First-principles data

* SiO2 film on the Si(001) substrate in model 2, O atom (bonded to 2 Si at 1.61 to 1.72 Å with an angle of 146°; 3.3 Å from the defect's centre; 0.8 Å into the Si from the interface) at interstitial H (charge -1; 3.1 Å into the Si from the interface) in a stack: HSE06 (remark: one small model of the interface) IAO-derived net atomic charge q(O) in the ground state -0.94 e
* La-incorporated HfO2/SiO2 on Si(001), O atom (bonded to 2 Si at 1.66 Å and 1 La at 2.98 Å; 2.8 Å into the amorphous SiO2 from the Si/SiO2 interface at the channel's upper face) in a stack: HSE06 (remark: one small model of the interface) IAO-derived net atomic charge q(O) in the ground state -0.92 e
* HfO2 (orthorhombic, (100) orientation) on SiO2 (amorphous), added O atom (bonded to 1 O at 1.42 Å and 1 Si at 1.68 Å with an angle of 105°; 1.3 Å into the amorphous SiO2 from the interface) at interstitial O (charge 0; 1.3 Å into the amorphous SiO2 from the interface) in a stack: HSE06 (remark: one small model of the interface) IAO-derived net atomic charge q(O) in the ground state -0.45 e